When the band of the bend of OH bonded to Si (mixed with the motion of the slab's own bonds; the lower in wavenumber of 2 such; one mode per cell) at the reacting site before the step O-H* + SiMe3Cl → O-SiMe2Cl* + CH4 on amorphous SiO2 with 4.1 OH per nm² (1.5 nm² cell) is calculated with r²SCAN+rVV10 (remark: not checked against measurements; one small patch, and a learned potential made the glass; less sure, as it couples to atoms that were held), the IR intensity per cell with the field normal to the surface is 20 km/mol. We ran r2SCAN on rhenium diffusing by the vacancy mechanism in tetragonal molybdenum disilicide (space group I4/mmm) (Mo-site substitutional–vacancy pair, vacancy also on the Mo site) (remark: a structure wasn't relaxed in its final electronic state) and found that its Bader atomic charge of rhenium in the transition-state configuration is -1.20 e, its transition-state rhenium magnetic moment is 0 μB, its saddle-point relaxation volume is 7.5 Å3 and its nearest rhenium-silicon distance at the transition state is 2.24 Å. We ran r²SCAN molecular dynamics on the recoil ejection of MoH from the surface of initially clean Mo(110) with 21.5 H atoms added per nm² (whole MoH group kicked away from the surface along its normal, ligands shared with neighbours included, 10 Mo-Mo, 3 Mo-H and 1 H-Mo surface bonds, Mo 1.17 Å below the topmost atom, 0.84 nm² slab cell at 0 K, single trajectory, 10.29 eV recoil, fragment = kicked atoms and clinging ligands, less whatever has broken away) and found that its spin moment integrated in the departing fragment's atomic spheres at 13.2 fs is 0.00 μB, its spin moment integrated in the departing fragment's atomic spheres at 23.99 fs is 2.14 μB, its spin moment integrated in the departing fragment's atomic spheres at 36.86 fs is 2.95 μB, its spin moment integrated in the departing fragment's atomic spheres at 52.11 fs is 3.34 μB, its spin moment integrated in the departing fragment's atomic spheres at 67.51 fs is 3.28 μB and its spin moment integrated in the departing fragment's atomic spheres at 87.31 fs is 3.81 μB. When the Sn(Hf)–Al(Hf) complex in monoclinic hafnia (space group P2_1/c) (charge 0, spin 1/2, about C1 symmetry, nucleus: Al with 6 O at 1.85 to 2.11 Å, part of the defect, 2.11 Å from the atom with the most spin) is calculated with DD-PBE0 on HSE06 geometries (remark: a lower, rearranged state exists; the isotropic part lacks core polarization), the ²⁷Al Fermi contact coupling A_iso is -14.8 MHz and the ²⁷Al dipolar hyperfine coupling b (A_∥ = a_iso + 2b) is 0.85 MHz. We ran rev-vdW-DF2//r²SCAN+rVV10 on the reaction N-Ti(NH2)2(NMe2)* + NH3 → N-Ti(NH2)3* + HNMe2 (co-reactant's ligand exchange; following N-H* + Ti(NMe2)4 → N-Ti(NMe2)3* + HNMe2 and then N-Ti(NMe2)3* + NH3 → N-Ti(NH2)(NMe2)2* + HNMe2 and then N-Ti(NH2)(NMe2)2* + NH3 → N-Ti(NH2)2(NMe2)* + HNMe2; the grafted Ti is bonded to one NH of the surface) on β-Si3N4(0001) with 6.0 NH2 and 6.0 NH per nm² (1.50 nm² cell) (remark: r2SCAN+rVV10 missed its lab check on barriers) and found that its intrinsic activation energy (adsorbed state to transition state) is 0.97 eV, its ΔE‡ relative to separated reactants is 0.54 eV, its activation barrier for the reverse reaction, starting from the adsorbed products is 0.32 eV and its overall barrier height including desorption, max(E_j − E_i) over all states i and later states j is 0.97 eV. We ran transition-state theory on r²SCAN+rVV10 on a S monomer on Cu(110) (remark: this method missed its lab check on barriers) and found that its k_hop,2 per path, second-easiest direction (T = 25 °C) is 4e-06 s⁻¹, its k_hop,2 per path, second-easiest direction (T = 100 °C) is 0.015 s⁻¹, its k_hop,2 per path, second-easiest direction (T = 250 °C) is 180 s⁻¹ and its k_hop,2 per path, second-easiest direction (T = 400 °C) is 32000 s⁻¹. When an O vacancy near the interface of amorphous La2O3 on amorphous SiO2 (4.6 Å into the amorphous SiO2 from interface 2, at a site bonded to 2 Si) is calculated with HISS (remark: one site in one model; shallow levels aren't counted; the defect moves or rebonds away from this site), the energetically favored charge state with the Fermi level at the top of the valence band of amorphous La2O3 is 2 e and the stable defect charge for the Fermi level at the bottom of the conduction band of amorphous La2O3 is -2 e. We ran transition-state theory with Eckart tunneling on PBE0-D3(BJ)//ωB97X-D3(BJ) on the gas-phase abstraction Rh(EtCp)(chd) + CH3 → Rh(cyclo[CH2CHCHCHCHCH])(EtCp) + CH4 (chd: 1,3-cyclohexadiene) (remark: not checked against measurements) and found that its base-10 logarithm of the limiting high-pressure rate constant k_∞ in cm³ molecule⁻¹ s⁻¹ at 100 °C is -15.1, its base-10 logarithm of the limiting high-pressure rate constant k_∞ in cm³ molecule⁻¹ s⁻¹ at 200 °C is -14.7, its base-10 logarithm of the limiting high-pressure rate constant k_∞ in cm³ molecule⁻¹ s⁻¹ at 300 °C is -14.5 and its base-10 logarithm of the limiting high-pressure rate constant k_∞ in cm³ molecule⁻¹ s⁻¹ at 400 °C is -14.3. We ran optB88-vdW on rev-vdW-DF2 geometries on an ordered monolayer of the carboxylic acid C5H10O2 (R-COOH → RCOO* + ½ H2, R = butyl) on bare WC(0001), ending in W (4.55 molecules per nm², 1 per cell) (remark: this kind of calculation missed its lab check; such changes were mostly too negative; noisy by about 0.05 eV; a carboxylate has bent over, and binds through its carbon too) and found that its work function change upon coating is -0.65 eV. When an O atom (neighbours Ga at 1.83 Å (which has 4 O), Ga at 1.87 Å (4 O), Zn at 1.93 Å (3 O); 2.88 Å from the defect) at an O vacancy holding two H (charge 0; as two H on metals; the missing O was bonded to 2 Ga and 1 Zn; nearest metals Ga at 1.8 Å, Ga at 2.1 Å, Zn at 2.1 Å, Ga at 3.5 Å and Zn at 3.7 Å) in amorphous oxide of Ga and Zn in the atomic ratio 1:1 is calculated with LAK on r²SCAN geometries (remark: such values missed their lab check; a learned potential made the glass), the electric quadrupole coupling constant C_Q of the O-17 nucleus is 4.93 MHz and the asymmetry parameter of the nuclear quadrupole interaction is 0.14. We ran r²SCAN+rVV10//rev-vdW-DF2 on the reaction Ni(iPr-amd)2* → Ni(CH3CH(CH3)NC(CH3)NC(CH3)CH3)(iPr-amd)* + H* on Al/Ni-terminated NiAl(110) precovered with 3.0 C2H5 per nm² (1.64 nm² cell, iPr-amd: N,N'-diisopropylacetamidinate) (remark: the same calculation in rev-vdW-DF2 missed its lab check on clean surfaces' barriers; the clean surface was searched harder than the layer; it binds differently on the clean surface) and found that its transition-state destabilisation relative to the clean surface, both energies referenced to the gas (positive = less stable) is 0.88 eV. When the reaction 1/2 O2(g) → O(surface) on 4H-SiC(11-20), clean before adsorbing 0.9 O nm⁻² (1.07 nm^2 surface supercell) is calculated with RPBE//r²SCAN+rVV10 (remark: r2SCAN+rVV10 missed its lab check on metals; a rebuilt layer, which a real surface needn't reach; this coverage is unstable against its neighbours, or a lower structure was missed), the mean ΔE_rxn from zero up to this coverage is -2.53 eV. When an Os(Ti) center in rutile titanium dioxide (space group P4_2/mnm) (charge +1, spin 3/2, about D2h symmetry, nucleus: O with 3 Ti at 1.89 to 2.01 Å, 4.61 Å from the atom with the most spin, mean of 4 alike) is calculated with DD-PBE0 on HSE06 geometries, the ¹⁷O Fermi contact term is -0.28 MHz, the ¹⁷O anisotropic HFCC A_aniso (A∥ = A_iso + 2A_aniso) is -0.20 MHz and the N↑ − N↓ in the atom's Voronoi cell is 0.002 electrons. We ran LAK on r²SCAN geometries on an O atom (bonded to 2 In and 2 Zn; 3.74 Å from the defect) at an O vacancy with one H 2.2 Å away (charge -1; as H on metal; the missing O was bonded to 1 Ga and 2 Zn; the metals nearest to the vacant site are In at 1.6 Å, In at 1.8 Å, Ga at 2.5 Å, Zn at 2.6 Å and Zn at 3.2 Å) in amorphous oxide with a metal composition of In:Ga:Zn = 2:1:3 (remark: such values missed their lab check; a learned potential made the glass; the structure isn't a minimum in HSE06; metals trap two of the electrons, and in HSE06 such forms are almost never as stable as charge +1; includes a lasting rearrangement of the glass) and found that its electric quadrupole coupling constant C_Q of the O-17 nucleus is 3.38 MHz. When interstitial H near the interface of amorphous SiO2 on monolayer MoS2 (0.4 Å into the monolayer MoS2 from interface 2, bonded to 1 O at charge +1, bonded to 1 S at charge -1) is calculated with HISS (remark: one site in one model; not converged with the cell's size; its depth differs with its charge; the same calculation in HSE06 missed its lab check), the effective correlation energy U (negative for negative-U behavior), charge state 0 is 0.33 eV. When one impact of a neutral 25 eV Ar atom on bare Si(100)-p(2×2) surface with asymmetric dimers (impact at θ_i = 55°, aimed 0.80 Å off the topmost Si and 1.31 Å off Si lying 1.4 Å below the top, slab held at 0 K, depths counted downward from the highest host atom, negative above it) is calculated with r²SCAN molecular dynamics (remark: one trajectory, not a mean), the potential energy gained by the system at time 537.3 fs is 5.67 eV. We ran r²SCAN+rVV10 on Zn adatom (single, isolated) on monolayer h-BN (remark: this method missed its lab check on metal adatoms) and found that its adatom adsorption energy E_ads (gas-phase atom as zero, negative if bound) is -0.140 eV. We ran HSE06 on one Si atom replacing C in the vicinity of the Al2O3/4H-SiC(0001) interface (Al2O3/4H-SiC(000-1) (C face) interface 2, site in the 4H-SiC 5.8 Å from the interface, 4 Si neighbours) (remark: one site in one model; this method missed its lab check) and found that its effective correlation energy U (negative for negative-U behavior), charge state +1 is 0.56 eV. We ran r²SCAN+rVV10 on the reaction SiH2* → SiH* + H* (decomposition of an adsorbed fragment; the group's H moves to a surface Ge atom that is bonded to its site) bridging neighbouring atoms of two dimers in one row (Ge and Ge) on otherwise clean Ge(001)-2×1 with an in-plane strain of −3.0% (periodic surface cell, 2.41 nm²) (remark: a state with two lone dangling bonds may have a lower, spin-polarized form) and found that its H–Ge distance for the bond formed in the reaction, in the product is 1.54 Å. We ran HISS + one-dimensional multiphonon theory with HSE06 coupling on an Au(Zn) center in zinc-blende ZnSe (space group F-43m) (net spin moment: 1 μB for charge 0, 0 μB for charge -1) (remark: from an extrapolated curve; other routes probably dominate; such values missed their lab check badly, and real capture can be far faster) and found that its σ_p (direct multiphonon, 300 K, q = -1) is 9.1e-19 cm². When SiHCl3 on the Si-terminated PtSi(011) surface (axes b < a < c) with a precoverage of 6.3 Cl per nm² (cell cross-section 1.58 nm^2) is calculated with RPBE//rev-vdW-DF2 (remark: the same calculation in rev-vdW-DF2 missed its lab check on clean surfaces), the ΔE_ads (negative for stable adsorption) is 0.24 eV and the coverage-induced change in adsorption energy from the clean surface (positive if weaker) is 0.01 eV. We ran HSE06 on r²SCAN geometries on a Ga atom (bonded to 4 O; 3.96 Å from the defect) at interstitial H (charge -1; as a hydroxyl; nearest metals Ga at 2.5 Å, Ga at 2.6 Å, In at 2.8 Å, Ga at 2.8 Å and Ga at 3.6 Å) in amorphous oxide with a metal composition of In:Ga:Zn = 1:4:1 (remark: such values missed their lab check; a learned potential made the glass; metals trap two of the electrons, and in HSE06 such forms are almost never as stable as charge +1) and found that its ⁷¹Ga quadrupole coupling constant (C_Q) is -17.2 MHz. When a Hf atom (bonded to 4 Cl, and to 3 Pd of the surface) of intact adsorbed HfCl4 on bare Pd(111) (coverage 0.95 per nm²) is calculated with r²SCAN ΔSCF on r²SCAN+rVV10 geometries (remark: its lab check passed, but had no case like this; its calibration, in a metal, may not carry over; less sure for a transition metal in a compound), the Hf 4f7/2 core-level binding energy relative to E_F (calibrated against one experimental peak) is 15.74 eV. We ran r²SCAN on HSE06 geometries on the N(O)–Li(Ga) complex in β-gallium(III) oxide (space group C2/m) (charge 0, spin 1/2, on the O site with 3 Ga at a mean 1.91 Å and the Ga site with 6 O at a mean 2.00 Å, about C1 symmetry, nucleus: Ga with 4 O at 1.80 to 1.96 Å, 2.78 Å from the atom with the most spin) and found that its ⁶⁹Ga quadrupole coupling constant is 43.5 MHz and its N↑ − N↓ in the atom's Voronoi cell is 0.000 electrons. When a Zn atom (bonded to 4 O; 1.94 Å from the defect) at an O vacancy (charge +2; the missing O was bonded to 2 In and 1 Zn; nearest metals Zn at 1.9 Å, In at 2.2 Å, In at 2.3 Å, In at 3.2 Å and In at 3.5 Å) in amorphous In-Ga-Zn oxide (In:Ga:Zn = 10:1:1) is calculated with LAK on r²SCAN geometries (remark: such values missed their lab check; a learned potential made the glass), the ⁶⁷Zn quadrupole coupling constant (C_Q) is -22.3 MHz. When zinc blende AlN with In on 12.5% of the cation sites and Gd on 12.5% of the cation sites (stress-free, one quasi-random Al36In6Gd6N48 cell) is calculated with r2SCAN (remark: not checked against measurements), the energy relative to the wurtzite-type (B4) structure is 54.7 meV per formula unit. When a Zn atom (bonded to 4 O; 3.74 Å from the defect) at an O vacancy holding two H (charge 0; as two H on metals; the missing O was bonded to 2 In, 1 Ga and 1 Zn; nearest metals In at 2.0 Å, In at 2.2 Å, Ga at 2.3 Å, Zn at 2.8 Å and Ga at 3.3 Å) in amorphous In-Ga-Zn oxide (In:Ga:Zn = 3:1:2) is calculated with LAK on r²SCAN geometries (remark: such values missed their lab check; a learned potential made the glass; includes a lasting rearrangement of the glass), the ⁶⁷Zn quadrupole coupling constant (C_Q) is 23.4 MHz. When an O atom (neighbours Zn at 1.96 Å (which has 4 O), Zn at 2.01 Å (4 O), Zn at 2.02 Å (4 O), In at 2.13 Å (5 O)) in amorphous oxide of In and Zn in the atomic ratio 1:2 (no defects, quench #6, broadening = 1 eV, energy calibrated to expt. ZnO peak) is calculated with r²SCAN with a full core hole (remark: not checked against measurements; a learned potential made the glass), the O K-edge absorption cross section at the 1st of 2 peaks is 1.11 Mb and the absolute height of the 2nd of 2 peaks in the oxygen K-edge absorption spectrum is 0.70 Mb. We ran rev-vdW-DF2 on r²SCAN+rVV10 geometries on isolated Ga atom on defective free-standing ML InSe (one V_Se, upper face) (remark: not checked against measurements; a trap on the path costs more to leave) and found that its top-to-bottom penetration barrier (E_b) from the as-landed adsorbed state is 1.47 eV and its E_a for penetration of the sheet from below, from the landing site is 1.58 eV. When antipolar Pbca Hf0.5Zr0.5O2 co-doped with 6.25% Al and 3.12% Ti on the cation sublattice and charge-compensated by 1.56% vacancies on the O sublattice (zero external stress, random alloy modelled by one Zr15Hf14Al2TiO63 SQS) is calculated with LDA (remark: not checked against measurements), the relative energy with respect to the ferroelectric Pca2_1 phase is -5.1 meV per formula unit. When an O atom (bonded to 1 In, 1 Ga and 1 Zn; 3.02 Å from the defect) at interstitial H (charge +1; as a hydroxyl; nearest metals Ga at 2.4 Å, Ga at 2.6 Å, Ga at 2.6 Å, In at 2.6 Å and In at 2.9 Å) in amorphous oxide with a metal composition of In:Ga:Zn = 3:2:1 is calculated with r2SCAN (remark: such values missed their lab check; a learned potential made the glass), the electric quadrupole coupling constant C_Q of the O-17 nucleus is 6.56 MHz and the asymmetry parameter of the nuclear quadrupole interaction is 0.56. When a Co(Ba) center in rhombohedral BTO is calculated with DD-RSH-CAM (remark: a further charge may be stable; this method missed its lab check), the most positive stable charge state is 3 e and the lowest stable defect charge state is -1 e.